When a neutral Nb vacancy in BaSrNb2O6 (P4/mmm) (30-atom cell) is calculated with LDA, the density of states within about 0.4 eV of the Fermi level is 0.106 states/eV per atom.

When tetragonal RuO₂ (ruthenium oxide) (#141) is calculated with GGA-PBE, the density of states within about 0.4 eV of the Fermi level is 0.662 states/eV per atom.

When monoclinic Ir₂PtNiSi₄ (#6) is calculated with r²SCAN, the density of states within about 0.4 eV of the Fermi level is 0.200 states/eV per atom.

When P substituting for Ge (site 2 of 3) in SnGe (P3m1) (1 in 12) is calculated with r²SCAN, the density of states within about 0.4 eV of the Fermi level is 0.181 states/eV per atom.

We ran LDA on the Zn_Fe defect in ferrite (iron) (12.5% Zn doping) and found that its density of states within about 0.4 eV of the Fermi level is 0.907 states/eV per atom, its spin polarisation near the Fermi level is 2.75 %, its net spin moment of the cell is 15.82 μB and its largest spin moment on one atom is 2.290 μB.

We ran r²SCAN on a neutral C vacancy in ZrNbC2 (R-3m) (28-atom cell) and found that its density of states within about 0.4 eV of the Fermi level is 0.274 states/eV per atom.

When tetragonal RuCoNi₂Si₈ (#123) is calculated with GGA-PBE, the density of states within about 0.4 eV of the Fermi level is 0.308 states/eV per atom.

We ran GGA-PBE on orthorhombic ZrPtSiGe (#25) and found that its density of states within about 0.4 eV of the Fermi level is 0.492 states/eV per atom.

We ran r²SCAN on the neutral V_Ge defect in a sheet of GeIn₂Te₄ (supercell of 28 atoms) and found that its density of states within about 0.4 eV of the Fermi level is 0.513 states/eV per atom.

We ran GGA-PBE on hexagonal TaWS₄ (#187) and found that its density of states within about 0.4 eV of the Fermi level is 0.328 states/eV per atom.

We ran r²SCAN on the Ga_Zn defect (10-fold site) in rhombohedral Lu₂Zn₁₇ (#166) (substitution level 1/34) and found that its density of states within about 0.4 eV of the Fermi level is 0.199 states/eV per atom.

When the Mo_Cr defect in tetragonal TiCrN₂ (#123) (25% Mo doping) is calculated with GGA-PBE, the density of states within about 0.4 eV of the Fermi level is 0.468 states/eV per atom, the spin polarisation near the Fermi level is 17.48 %, the net spin moment of the cell is 6.944 μB and the largest spin moment on one atom is 2.276 μB.

When the neutral Nb_V defect in hexagonal VNbC₂ (#187) (supercell of 36 atoms) is calculated with r²SCAN, the density of states within about 0.4 eV of the Fermi level is 0.538 states/eV per atom, the spin polarisation near the Fermi level is 10.62 % and the largest spin moment on one atom is 0.641 μB.

When the Sn_Sb defect in rhombohedral ScGeSbTe₄ (#160) (substitution level 1/4) is calculated with GGA-PBE, the density of states within about 0.4 eV of the Fermi level is 0.131 states/eV per atom.

When In2BAs3 (P3m1) (under +3% of biaxial strain in the (0001) plane (on the ordered crystal's own axes)) is calculated with revPBE, the density of states within about 0.4 eV of the Fermi level is 0.071 states/eV per atom.

We ran GFN1-xTB (tight binding) on SiGeC2 (P4/mmm) and found that its density of states within about 0.4 eV of the Fermi level is 0.215 states/eV per atom, its shear modulus (Hill average) is 154.1 GPa, its Young's modulus (Hill average) is 369.6 GPa and its energy of mixing from GeC and SiC in the Fm-3m structure is -39.58 meV/atom.